r²SCAN+rVV10 gives the orthorhombic Zr3AlN(010)/tetragonal niobium arsenide (001) interface (remark: the work of separation and contact potential missed their lab checks) a W_sep of 3.22 J m⁻² and a work function difference (Zr3AlN minus NbAs) of -0.41 eV. r²SCAN+SOC predicts that Ga3Rh2Mn in #123 has a magnetic anisotropy constant K of 1.18 MJ/m³ and a MCA energy of 0.60 meV per magnetic atom. HSE06+SOC gives hole-type charge carriers in Cu3K3P2 in #166 a thermopower at 600 K for a doping level of 1e+18 cm⁻³ of 752 μV K⁻¹, a thermopower at 600 K for a doping level of 1e+19 cm⁻³ of 554 μV K⁻¹, a thermopower at 600 K for a doping level of 1e+20 cm⁻³ of 357 μV K⁻¹ and a thermopower at 600 K for a doping level of 1e+21 cm⁻³ of 169 μV K⁻¹. r²SCAN shifted to the HSE06 gap predicts that MoRaN3 in #12 has a direct contribution to the absorption coefficient at 589 nm of 22 per μm. r²SCAN+U shifted to the HSE06 gap predicts that Ni2ZnAgF8 in #12 has a lowest photon energy with direct absorption coefficient α_dir ≥ 10 μm⁻¹ of 3.17 eV. r²SCAN with HSE06 band edges predicts that Li on Sr's site in Sr2MgMoO6 in I4/m (in the growth that favours it most) has a formation energy at the VBM for charge state 0 of 2.53 eV. r²SCAN predicts that Ba5Cu2Ga in I4/mcm has a Ga quadrupolar coupling constant CQ (absolute value) of 1.16 MHz and a highest ν_NQR(Ga) of 0.578 MHz. r²SCAN with HSE06 band edges gives C_O in Sc2Se3O9 in #176 (site 12i at 0.17 0.75 0.58) (remark: further charges may be stable) a trap depth Ec − Et (−/2−) of 1.68 eV.